Computed values

[HISS] Zr₂CoPtCu₂Ga₂ (P-4m2, No. 115): volume = 14.9 Å³/atom
[LDA] HfMnAuRh (F-43m), on the lattice of HfMnIrRh: net magnetic moment = 1.03 μB/atom